optB88-vdW//r2SCAN+rVV10 predicts that triethylaluminium adsorbed on a full inhibitor layer of butanethiol (bound by BuSH → C4H9S* + ½ H2; 5.7 per nm²) on bare ruthenium(0001) (1.57 nm² of surface per supercell) (remark: not checked against measurements) has a molecular adsorption energy (negative if bound) of -0.70 eV.

r2SCAN+rVV10 predicts that WF6 adsorbed on a full inhibitor layer of butanethiol (bound by BuSH → C4H9S* + ½ H2; 6.1 per nm²), less one molecule per cell, on bare tungsten(110) (1.48 nm² of surface per supercell) (remark: not checked against measurements; the inhibitors move aside, over an unknown barrier; the reference layer relaxed to a lower form) has a molecular adsorption energy (negative if bound) of -1.97 eV.

RPBE//r2SCAN+rVV10 gives H2 adsorbed on a full inhibitor layer of ethanethiol (bound by EtSH → C2H5S* + ½ H2; 5.0 per nm²) on pristine (100) surface of TiN (1.78 nm² of surface per supercell) (remark: r2SCAN+rVV10 missed its lab check on layers' densities and losses) a molecular adsorption energy (negative if bound) of 0.39 eV.

HSE06-D3(BJ)//r2SCAN+rVV10 predicts that H2O adsorbed on a full inhibitor layer of 1,2,4-triazole (bound by triazole + OH* → C2H2N3* + H2O; 4.2 per nm²) on a-HfO₂ (6.7 OH/nm²) (1.19 nm² of surface per supercell) (remark: r2SCAN+rVV10 missed its lab check on layers' densities and losses; one patch of a glass that a learned potential made) has a molecular adsorption energy (negative if bound) of -0.82 eV.

rev-vdW-DF2//r2SCAN+rVV10 predicts that H2 adsorbed on methylated amorphous SiO2 (a model of SiOCH), with 2.8 Si-CH3 and 1.4 OH per nm², carrying the product of O-H* + Mo(cht)(CO)3 → O-Mo(CO)3(cht·H)* (1.45 nm² cell) (remark: not checked against measurements; one patch of a glass that a learned potential made; the precursor's own reaction is doubtful; the slab may have a lower form) has a molecular adsorption energy (negative if bound) of -0.08 eV.

rev-vdW-DF2//r2SCAN+rVV10 predicts that tetrakis(dimethylamido)hafnium adsorbed on a full inhibitor layer of butanethiol (bound by BuSH → C4H9S* + ½ H2; 5.9 per nm²) on bare Cu(100) (1.01 nm² cell) (remark: not checked against measurements) has a molecular adsorption energy (negative if bound) of -0.61 eV.